DFT results

Task: estimate the PET-OMAD-S+D3(BJ) (machine-learned potential) result for In6AlP2As5 (space group Cm).
Answer: incompressibility 64 GPa

Task: estimate the PBE result for a Ru atom occupying a Mo lattice site (Ru_Mo) in lithium molybdenum nitride (LiMoN₂) (space group Cm) (under +2% of biaxial strain in the (10-10) plane (on the ordered crystal's own axes), 25% Ru).
Answer: unit cell dimension a 4.918 Å, length of lattice vector b 2.960 Å, unit-cell edge length c 5.696 Å, average distance from the impurity site to the 6 nearest atoms 2.094 Å and relative change in volume per atom -1.425 %

Q: What does PBE give for Ga substituting for Li (site 2 of 2) in Li4BaNaSi2 (space group Pmm2) (25% Ga)?
A: The unit cell dimension a is 4.502 Å, the length of lattice vector b is 5.994 Å, the unit-cell edge length c is 6.653 Å, the average distance from the impurity site to the 6 nearest atoms is 2.712 Å and the relative change in volume per atom is -2.511 %.

Q: What does rev-vdW-DF2 give for the (001) surface of YP (space group Fm-3m) (14.0 Å film) (remark: doubtful: it includes the strain energy of another functional's geometry)?
A: The surface energy σ is 0.96 J m⁻².

Q: What does PBEsol give for Ni substituting for Co in CoAl3 (space group Pm-3m) (25% Ni)?
A: The unit cell dimension a is 3.772 Å, the average distance from the impurity site to the 12 nearest atoms is 2.676 Å and the relative change in volume per atom is 0.746 %.

Q: What does r2SCAN+SOC give for the (112̄0) surface of ZrSiC₂ (space group P3m1) (6.6 Å film)?
A: The calculated lowest direct band-gap energy E_dir is 0.339 eV.

Q: What does r2SCAN+D4 give for a (001) thin film of AgCl (silver chloride) (about 11 Å thick, with Au for the outermost Ag)?
A: The work function Φ is 5.29 eV.

Q: What does WC give for Mg3ZnCd2Te6 (space group Cm)?
A: The calculated band gap is 1.38 eV.